Formula	Space group	System	Method	Substitution energy E_sub [eV]
monoclinic Cd3Zn5S2Te6	Cm, monoclinic	Ga_Cd (next to 1 S and 3 Te), 1 of 6 replaced	DFT (PBEsol)	0.66